Relaxed structures from a DFT study of interstitial Be at the threading screw (c-type) dislocation in GaN (P63mc)

They can include metastable forms and reference structures, such as a clean host or a free molecule. Learned potentials proposed many of the starting structures, and made any amorphous part.

The defect in the dipole's cell (BeGa336N336, charge +2), relaxed in r2SCAN:
673
Lattice="17.5781 -19.2567 2.5678 20.6375 19.2567 -2.5087 0 0 10.3674" pbc="T T T"
N 16.967 10.532 -1.351
N 15.38 13.297 -1.41
N 23.313 10.564 -1.304
N 24.893 13.332 -1.292
N 20.139 10.551 -1.249
N 18.543 13.314 -1.198
N 21.719 13.325 -1.165
N 23.288 16.095 -0.992
Ga 13.75 8.687 -0.931
Ga 26.517 8.739 -0.878
N 20.111 16.085 -0.95
Ga 15.346 11.441 -0.816
Ga 15.344 5.943 -0.669
Ga 24.916 5.996 -0.669
Ga 16.941 8.696 -0.694
Ga 23.325 8.732 -0.666
Ga 24.922 11.482 -0.73
Ga 20.134 8.715 -0.603
Ga 18.535 11.454 -0.628
Ga 21.729 11.47 -0.6
Ga 16.934 14.201 -0.584
Ga 18.54 5.96 -0.517
Ga 21.729 5.979 -0.514
Ga 20.128 14.209 -0.465
Ga 23.32 14.223 -0.511
N 4.246 3.239 -0.25
Ga 16.952 3.21 -0.335
Ga 20.141 3.224 -0.284
Ga 23.321 3.245 -0.346
Ga 18.522 16.951 -0.241
Ga 21.706 16.963 -0.224
Ga 12.196 0.461 0.013
Ga 15.383 0.466 -0.015
Ga 18.565 0.47 -0.003
Ga 21.734 0.482 0.006
Ga 24.877 0.513 -0.023
N 7.494 3.227 0.054
N 32.843 3.273 0.068
N 9.262 0.387 0.23
Ga 2.636 2.287 0.236
Ga 23.373 -2.27 0.371
Ga 5.829 2.285 0.351
Ga 34.474 2.261 0.433
Ga 13.823 -2.28 0.478
Be 30.214 0.149 0.461
N 9.053 5.945 0.493
N 31.236 5.977 0.527
Ga 26.549 -2.261 0.602
N 29.558 3.252 0.719
N 10.62 8.697 0.682
Ga 24.969 -5.034 0.77
N 8.944 -3.141 0.775
N 10.74 3.209 0.798
N 29.655 8.741 0.756
N 7.428 -5.921 0.922
Ga 12.242 -5.015 0.91
Ga 10.632 -2.239 0.935
Ga 9.051 2.382 0.866
Ga 7.395 5.027 0.867
Ga 32.931 5.13 0.908
Ga 31.321 2.764 1.001
N 12.223 5.939 0.96
N 28.038 5.996 0.951
N 13.793 8.692 1.024
N 31.371 -3.167 1.12
Ga 8.986 7.77 1.139
N 26.477 8.745 1.077
N 15.388 11.441 1.137
Ga 10.65 -7.758 1.151
Ga 28.14 -5.038 1.168
N 24.894 11.503 1.225
N 5.81 -3.161 1.314
N 15.373 5.916 1.287
N 24.896 5.964 1.286
N 16.963 8.686 1.259
N 20.137 8.706 1.35
N 23.31 8.725 1.288
N 18.551 11.463 1.325
Ga 29.737 -7.809 1.428
Ga 9.061 -4.976 1.365
N 13.801 3.133 1.428
N 26.489 3.191 1.351
Ga 10.584 5.018 1.381
Ga 29.671 5.123 1.374
N 18.552 5.931 1.438
N 21.729 5.948 1.44
N 21.722 11.482 1.352
N 16.973 14.223 1.367
N 23.304 14.255 1.443
Ga 7.475 -7.76 1.505
N 34.51 -3.164 1.509
Ga 29.715 -2.306 1.528
Ga 12.164 7.777 1.524
N 20.134 14.237 1.488
N 16.973 3.163 1.621
N 23.332 3.184 1.611
Ga 28.102 7.841 1.567
Ga 13.757 10.525 1.63
Ga 31.328 -5.061 1.655
N 7.16 -0.369 1.659
N 28.217 0.401 1.684
N 20.154 3.178 1.672
Ga 26.517 10.583 1.723
N 18.545 16.994 1.711
N 21.709 17.003 1.73
Ga 5.874 -5.026 1.785
N 4.161 -0.39 1.805
Ga 26.509 5.078 1.838
Ga 15.347 7.775 1.827
Ga 15.368 13.248 1.822
Ga 7.396 -2.25 1.886
N 1.021 -0.409 1.857
N 36.068 -0.41 1.928
N 32.869 -0.346 1.862
N 29.605 -0.177 1.889
N 15.414 0.393 1.94
N 24.982 0.414 1.94
Ga 28.092 2.334 1.902
Ga 13.752 5.022 1.857
Ga 24.922 7.824 1.855
Ga 16.95 10.521 1.879
Ga 23.33 10.565 1.926
Ga 24.926 13.325 1.937
N 12.249 0.287 1.968
N 18.59 0.418 1.952
N 21.776 0.426 1.962
Ga 12.229 2.217 2.045
Ga 18.543 7.788 1.988
Ga 21.734 7.806 1.998
Ga 20.139 10.544 1.981
Ga 18.545 13.279 2.03
Ga 32.906 -2.292 2.144
Ga 16.948 5.038 2.088
Ga 23.328 5.064 2.086
Ga 21.733 13.302 2.065
Ga 4.249 -2.278 2.187
N 2.619 2.35 2.191
Ga 20.14 5.051 2.157
Ga 23.323 16.058 2.236
N 15.391 -16.029 2.338
N 18.607 -16.023 2.26
N 17.017 -2.336 2.272
N 20.209 -2.326 2.252
N 23.411 -2.325 2.329
Ga 8.804 0.344 2.306
Ga 15.379 2.286 2.308
Ga 24.924 2.318 2.283
N 5.804 2.379 2.3
Ga 20.132 16.037 2.278
N 13.836 -2.361 2.429
Ga 18.56 2.299 2.389
Ga 21.743 2.309 2.39
N 34.443 2.352 2.394
N 17.007 -13.286 2.518
N 20.213 -13.285 2.513
N 18.615 -5.069 2.479
N 21.812 -5.065 2.524
N 18.612 -10.547 2.61
N 17.016 -7.806 2.631
N 20.214 -7.807 2.612
N 15.419 -5.077 2.583
N 26.638 -2.352 2.576
Ga 2.606 0.461 2.592
Ga 5.718 0.474 2.582
N 13.824 -13.254 2.679
N 23.426 -13.293 2.687
N 15.416 -10.536 2.695
N 21.816 -10.549 2.68
N 23.413 -7.807 2.745
N 25.007 -5.06 2.724
Ga 13.844 -0.458 2.747
Ga 17.002 -0.453 2.692
Ga 20.176 -0.446 2.694
Ga 23.355 -0.438 2.719
Ga 34.521 0.445 2.713
Ga 37.669 0.452 2.678
Ga 17.024 -16.976 2.818
N 13.814 -7.809 2.802
Ga 26.528 -0.458 2.753
Ga 31.545 0.654 2.822
N 8.966 2.27 2.822
N 7.423 5.057 2.82
N 25.016 -10.558 2.907
N 12.205 -10.528 2.932
N 12.231 -5.087 2.861
N 10.677 -2.42 2.895
N 31.267 2.518 2.851
N 32.87 5.117 2.859
N 26.601 -7.808 3.021
Ga 18.612 -3.2 2.971
Ga 21.793 -3.195 3.004
Ga 4.207 3.211 2.977
Ga 18.616 -14.22 3.069
Ga 21.797 -14.223 3.147
N 10.609 -7.764 3.108
N 28.199 -5.067 3.123
Ga 15.442 -3.206 3.063
Ga 10.717 -0.533 3.102
N 9.031 7.761 3.097
Ga 15.438 -14.218 3.153
Ga 17.025 -11.463 3.248
Ga 20.205 -11.466 3.241
Ga 17.028 -5.954 3.202
Ga 20.205 -5.953 3.176
Ga 24.979 -3.186 3.172
Ga 15.438 -8.702 3.349
Ga 18.616 -8.709 3.257
Ga 21.795 -8.712 3.317
Ga 23.382 -5.953 3.299
N 9.008 -4.987 3.325
Ga 7.379 3.177 3.267
N 10.629 4.967 3.342
N 29.633 5.07 3.324
Ga 23.385 -11.474 3.397
Ga 13.849 -11.427 3.411
N 29.785 -7.804 3.384
Ga 13.853 -5.964 3.386
Ga 12.301 -3.235 3.362
Ga 32.972 3.278 3.358
Ga 24.971 -8.723 3.526
N 7.431 -7.748 3.462
N 29.9 -2.438 3.456
N 12.206 7.746 3.481
N 28.067 7.814 3.522
Ga 12.242 -8.685 3.583
Ga 26.548 -5.968 3.587
N 31.407 -5.08 3.605
N 13.792 10.52 3.585
Ga 10.654 -11.429 3.713
Ga 10.655 -5.921 3.731
N 5.841 -4.976 3.743
Ga 28.166 -3.248 3.684
Ga 8.981 5.918 3.717
N 26.485 10.574 3.678
N 7.426 -2.169 3.845
N 27.972 2.288 3.836
N 13.798 4.982 3.814
N 26.465 5.054 3.792
Ga 31.299 5.983 3.752
N 15.379 7.759 3.782
N 24.896 7.809 3.809
N 16.968 10.53 3.832
N 15.38 13.291 3.774
Ga 9.063 -8.675 3.914
Ga 28.149 -8.727 3.854
N 18.555 7.776 3.941
Ga 10.572 8.685 3.91
N 20.14 10.549 3.934
N 23.312 10.565 3.88
N 24.893 13.334 3.892
Ga 29.747 -5.984 4.012
Ga 9.079 -3.158 3.979
N 12.243 2.174 3.989
Ga 10.565 3.133 3.991
Ga 29.613 3.276 3.981
N 16.969 5.009 4.042
N 23.308 5.039 4.038
N 21.727 7.794 3.951
Ga 29.701 8.742 3.986
N 18.548 13.306 3.983
N 21.72 13.324 4.019
Ga 7.476 -5.919 4.149
N 32.989 -2.263 4.085
N 4.251 -2.231 4.142
Ga 29.771 -0.658 4.109
N 20.142 5.025 4.109
N 24.877 2.283 4.233
Ga 12.155 5.923 4.187
Ga 28.093 6.007 4.195
N 20.114 16.082 4.234
N 23.289 16.095 4.192
N 15.384 2.245 4.262
N 18.561 2.263 4.342
N 21.729 2.274 4.343
Ga 13.75 8.686 4.253
Ga 26.513 8.747 4.309
Ga 31.393 -3.309 4.356
Ga 15.346 11.437 4.368
Ga 5.895 -3.171 4.539
N 2.642 0.501 4.544
N 5.846 0.535 4.514
Ga 15.344 5.943 4.514
Ga 24.91 6 4.517
Ga 16.941 8.695 4.489
Ga 23.323 8.734 4.519
Ga 24.921 11.485 4.454
N 16.977 -0.491 4.647
N 20.158 -0.483 4.647
N 37.673 0.492 4.631
Ga 26.483 3.274 4.59
Ga 20.133 8.714 4.58
Ga 18.537 11.45 4.555
Ga 21.729 11.47 4.583
Ga 16.939 14.189 4.596
Ga 34.532 -3.245 4.731
N 13.776 -0.508 4.702
N 23.313 -0.481 4.67
N 26.4 -0.481 4.698
N 31.337 0.4 4.701
N 34.501 0.482 4.665
Ga 13.743 3.195 4.651
Ga 18.539 5.96 4.667
Ga 21.727 5.98 4.67
Ga 20.128 14.207 4.719
Ga 23.32 14.224 4.673
N 17.007 -16.917 4.775
Ga 16.951 3.21 4.848
Ga 23.314 3.247 4.839
N 18.599 -3.226 4.926
Ga 7.506 -0.402 4.898
Ga 27.998 0.526 4.873
N 4.248 3.238 4.933
Ga 20.138 3.225 4.9
Ga 18.522 16.945 4.943
N 18.606 -14.175 5.023
N 15.392 -3.229 5.019
N 21.802 -3.225 4.96
Ga 4.26 -0.449 5.039
Ga 21.707 16.963 4.96
N 15.409 -14.175 5.108
N 21.801 -14.169 5.1
N 20.21 -5.965 5.129
N 25.007 -3.227 5.131
Ga 1.064 -0.464 5.087
Ga 32.933 -0.536 5.107
N 10.462 -0.405 5.083
N 17.008 -11.439 5.202
N 20.208 -11.439 5.194
N 18.609 -8.702 5.21
N 17.005 -5.962 5.156
Ga 36.103 -0.484 5.158
Ga 12.196 0.462 5.197
Ga 15.382 0.467 5.168
Ga 18.563 0.47 5.181
Ga 21.73 0.482 5.189
Ga 24.867 0.515 5.164
N 7.495 3.226 5.237
N 23.409 -11.454 5.35
N 15.407 -8.694 5.303
N 21.812 -8.708 5.27
N 13.795 -5.956 5.342
N 23.414 -5.97 5.255
N 12.165 -3.202 5.325
N 32.847 3.232 5.288
N 13.812 -11.421 5.365
N 9.262 0.387 5.414
Ga 2.639 2.287 5.42
Ga 18.613 -16.048 5.489
N 12.2 -8.69 5.539
N 25.011 -8.727 5.482
N 26.607 -5.975 5.544
Ga 17.004 -2.282 5.501
Ga 20.188 -2.279 5.48
Ga 5.83 2.284 5.535
Ga 15.443 -16.05 5.561
N 28.225 -3.206 5.631
Ga 23.369 -2.269 5.553
Ga 34.495 2.255 5.625
Ga 17.027 -13.293 5.748
Ga 20.201 -13.295 5.743
N 10.611 -11.445 5.667
N 10.589 -5.927 5.69
Ga 18.609 -5.032 5.71
Ga 13.823 -2.279 5.661
N 9.053 5.942 5.676
N 31.242 5.971 5.707
Ga 18.614 -10.54 5.84
N 28.197 -8.736 5.811
Ga 20.204 -7.788 5.843
Ga 15.426 -5.031 5.814
Ga 21.791 -5.034 5.753
Ga 26.542 -2.263 5.777
Ga 13.867 -13.26 5.924
Ga 23.379 -13.307 5.913
Ga 15.439 -10.526 5.93
Ga 21.795 -10.547 5.909
N 9.019 -8.688 5.87
Ga 17.023 -7.782 5.863
Ga 31.288 2.291 5.924
N 29.61 3.216 5.91
N 10.619 8.692 5.865
N 29.66 8.736 5.941
Ga 13.836 -7.777 6.033
Ga 23.386 -7.797 5.974
N 29.79 -5.966 5.968
Ga 24.967 -5.036 5.952
N 8.944 -3.14 5.958
Ga 9.052 2.381 6.049
N 10.74 3.208 5.982
Ga 24.977 -10.566 6.134
N 7.427 -5.918 6.106
Ga 12.242 -5.013 6.094
Ga 10.632 -2.238 6.119
Ga 7.395 5.025 6.05
Ga 32.895 5.056 6.096
N 12.223 5.937 6.143
N 28.073 5.968 6.148
Ga 12.246 -10.521 6.161
Ga 26.559 -7.809 6.248
N 13.794 8.687 6.208
Ga 10.65 -7.755 6.335
Ga 28.132 -5.053 6.344
N 31.385 -3.184 6.287
Ga 8.984 7.767 6.323
N 26.487 8.735 6.263
N 15.39 11.431 6.321
N 16.965 8.682 6.443
N 24.898 11.499 6.409
Ga 9.061 -4.975 6.549
N 5.81 -3.16 6.498
N 26.504 3.173 6.544
N 15.373 5.914 6.471
N 24.906 5.956 6.471
N 20.14 8.703 6.534
N 23.314 8.722 6.472
N 18.555 11.456 6.508
N 21.724 11.48 6.536
N 16.98 14.204 6.55
Ga 29.738 -7.812 6.611
Ga 29.698 -2.322 6.633
N 13.801 3.132 6.612
Ga 10.584 5.016 6.565
Ga 29.719 5.052 6.553
N 18.553 5.93 6.622
N 21.732 5.947 6.624
N 23.306 14.254 6.627
Ga 7.474 -7.757 6.69
N 34.524 -3.184 6.687
Ga 12.164 7.775 6.707
Ga 28.115 7.821 6.749
N 20.135 14.235 6.672
Ga 31.327 -5.062 6.842
N 7.16 -0.369 6.843
N 28.209 0.362 6.847
N 16.973 3.162 6.805
N 23.334 3.184 6.796
Ga 13.758 10.519 6.814
N 20.155 3.178 6.856
Ga 26.521 10.576 6.906
N 18.54 16.989 6.897
N 21.708 17.002 6.914
Ga 5.874 -5.024 6.969
N 1.021 -0.41 7.042
N 4.161 -0.389 6.989
Ga 28.131 2.299 7.041
Ga 13.752 5.021 7.041
Ga 26.526 5.065 7.016
Ga 15.348 7.773 7.011
Ga 24.928 7.818 7.039
Ga 15.371 13.238 7.003
Ga 7.395 -2.249 7.07
N 32.893 -0.407 7.063
N 36.068 -0.416 7.116
N 29.493 -0.338 7.147
N 15.413 0.393 7.124
N 18.587 0.417 7.136
N 21.769 0.425 7.146
N 24.955 0.417 7.125
Ga 16.952 10.516 7.063
Ga 23.333 10.563 7.11
Ga 24.928 13.323 7.12
N 12.249 0.287 7.153
Ga 12.229 2.216 7.229
Ga 18.545 7.786 7.172
Ga 21.737 7.805 7.182
Ga 20.142 10.541 7.165
Ga 18.55 13.271 7.215
Ga 21.735 13.301 7.249
Ga 32.915 -2.336 7.321
Ga 16.949 5.037 7.272
Ga 20.142 5.05 7.34
Ga 23.333 5.063 7.269
N 18.611 -16.022 7.444
Ga 4.249 -2.278 7.371
N 20.206 -2.326 7.436
N 2.618 2.351 7.376
Ga 23.323 16.058 7.419
N 15.402 -16.027 7.518
N 17.015 -2.337 7.456
N 23.404 -2.326 7.512
Ga 8.803 0.344 7.49
Ga 15.379 2.285 7.492
Ga 24.929 2.318 7.466
N 5.804 2.38 7.484
Ga 20.131 16.036 7.462
N 13.835 -2.361 7.613
Ga 18.56 2.298 7.573
Ga 21.744 2.309 7.573
N 34.451 2.331 7.581
N 17.005 -13.287 7.702
N 20.213 -13.286 7.697
N 18.613 -5.07 7.663
N 21.808 -5.067 7.707
N 18.61 -10.548 7.793
N 17.013 -7.809 7.816
N 20.212 -7.808 7.796
N 15.418 -5.078 7.767
N 26.627 -2.359 7.755
Ga 31.354 0.446 7.832
Ga 2.605 0.461 7.776
Ga 5.717 0.475 7.766
N 13.804 -13.278 7.876
N 23.424 -13.296 7.87
N 21.815 -10.55 7.863
N 15.409 -10.544 7.882
N 23.41 -7.81 7.929
N 25 -5.064 7.908
Ga 13.843 -0.459 7.93
Ga 17.001 -0.453 7.876
Ga 20.172 -0.447 7.878
Ga 23.346 -0.439 7.903
Ga 26.517 -0.45 7.889
Ga 34.498 0.429 7.889
Ga 37.665 0.45 7.86
N 31.252 2.331 7.928
Ga 17.03 -16.975 8.003
N 13.814 -7.811 7.986
N 12.231 -5.088 8.045
N 8.966 2.27 8.006
N 7.423 5.058 8.003
N 32.852 5.066 8.048
N 25.013 -10.565 8.089
N 12.204 -10.531 8.116
N 10.676 -2.421 8.079
N 26.592 -7.827 8.203
Ga 15.441 -3.207 8.247
Ga 18.61 -3.201 8.155
Ga 21.789 -3.197 8.187
Ga 4.206 3.212 8.16
Ga 15.433 -14.22 8.339
Ga 18.615 -14.22 8.253
Ga 21.796 -14.224 8.331
N 10.61 -7.766 8.292
N 28.172 -5.127 8.301
Ga 10.716 -0.534 8.286
N 9.031 7.762 8.28
Ga 17.023 -11.465 8.433
Ga 20.204 -11.467 8.425
Ga 18.614 -8.71 8.441
Ga 17.026 -5.956 8.386
Ga 20.202 -5.955 8.36
Ga 24.971 -3.188 8.353
Ga 15.434 -8.707 8.534
Ga 21.792 -8.714 8.501
Ga 23.376 -5.956 8.482
N 9.008 -4.987 8.509
Ga 12.3 -3.235 8.546
Ga 7.379 3.177 8.451
Ga 32.886 3.187 8.454
N 10.629 4.967 8.526
N 29.652 5.014 8.513
Ga 23.382 -11.478 8.58
Ga 13.839 -11.447 8.596
N 7.433 -7.75 8.646
N 29.784 -7.817 8.567
Ga 13.853 -5.966 8.57
N 29.854 -2.621 8.561
Ga 24.963 -8.733 8.711
N 12.206 7.747 8.665
N 28.073 7.798 8.704
Ga 12.242 -8.689 8.767
Ga 26.526 -5.996 8.774
N 31.41 -5.103 8.793
N 13.792 10.523 8.77
Ga 10.656 -11.445 8.895
Ga 10.655 -5.923 8.914
N 5.842 -4.977 8.927
Ga 28.116 -3.325 8.857
Ga 8.981 5.918 8.901
Ga 31.299 5.959 8.928
N 26.488 10.568 8.861
Ga 28.146 -8.733 9.037
N 7.425 -2.169 9.029
Ga 29.528 -0.866 9.027
N 27.992 2.261 9.008
N 13.798 4.982 8.998
N 26.47 5.044 8.97
N 15.379 7.759 8.966
N 24.899 7.804 8.992
Ga 9.064 -8.68 9.098
Ga 29.679 3.189 9.111
N 18.555 7.777 9.125
N 21.728 7.794 9.135
Ga 10.572 8.687 9.093
Ga 29.745 -5.999 9.193
Ga 9.078 -3.159 9.163
N 12.243 2.174 9.173
Ga 10.565 3.133 9.175
N 16.97 5.009 9.225
N 23.311 5.037 9.222
Ga 29.703 8.734 9.166
Ga 7.477 -5.921 9.333
N 32.992 -2.324 9.267
N 4.25 -2.231 9.326
N 20.144 5.025 9.293
N 15.385 2.245 9.446
N 24.888 2.281 9.418
Ga 12.155 5.923 9.371
Ga 28.105 5.983 9.361
Ga 31.372 -3.328 9.547
N 18.563 2.263 9.526
N 21.734 2.273 9.527
Ga 5.895 -3.172 9.723
N 31.259 0.07 9.726
N 2.639 0.501 9.728
N 5.844 0.536 9.699
N 16.979 -0.491 9.831
N 20.162 -0.483 9.832
N 34.478 0.48 9.847
N 37.665 0.491 9.815
Ga 13.743 3.195 9.835
Ga 26.5 3.27 9.762
Ga 34.536 -3.269 9.917
N 13.777 -0.508 9.886
N 23.322 -0.481 9.857
N 26.416 -0.485 9.858
N 17.005 -16.919 9.96
N 18.6 -3.226 10.11
N 21.804 -3.225 10.144
Ga 7.505 -0.402 10.082
Ga 27.958 0.562 10.06
N 18.604 -14.176 10.207
N 15.392 -3.23 10.203
Ga 32.944 -0.581 10.245
Ga 4.258 -0.449 10.223
N 15.408 -14.184 10.293
N 21.801 -14.168 10.284
N 17.005 -5.964 10.34
N 20.21 -5.965 10.313
N 25.015 -3.223 10.315
Ga 1.06 -0.464 10.27
Ga 36.094 -0.485 10.337
N 10.462 -0.405 10.267
N 17.006 -11.442 10.386
N 20.208 -11.439 10.377
N 18.609 -8.703 10.394
N 23.415 -5.969 10.439
N 23.409 -11.453 10.534
N 13.806 -11.439 10.548
N 15.405 -8.7 10.487
N 21.813 -8.707 10.454
N 13.795 -5.959 10.526
N 12.165 -3.203 10.51
Ga 15.433 -16.059 10.747
Ga 18.61 -16.049 10.672
N 12.199 -8.697 10.724
N 25.012 -8.725 10.667
N 26.611 -5.969 10.733
Ga 17.005 -2.282 10.685
Ga 20.19 -2.28 10.664
N 28.243 -3.183 10.829
Ga 17.023 -13.297 10.931
Ga 20.2 -13.295 10.927
N 10.611 -11.462 10.853
N 10.589 -5.93 10.874
Ga 18.609 -5.033 10.893
Ga 21.792 -5.034 10.937
Ga 18.612 -10.541 11.024
N 28.197 -8.735 10.994
Ga 17.021 -7.785 11.046
Ga 20.204 -7.788 11.026
Ga 15.425 -5.033 10.997
Ga 13.849 -13.289 11.089
Ga 23.379 -13.306 11.097
Ga 15.432 -10.535 11.11
Ga 21.794 -10.546 11.093
N 9.02 -8.694 11.054
Ga 13.835 -7.781 11.217
Ga 23.386 -7.795 11.158
N 29.789 -5.962 11.151
Ga 24.977 -10.565 11.319
Ga 12.244 -10.531 11.342
Ga 26.561 -7.804 11.434
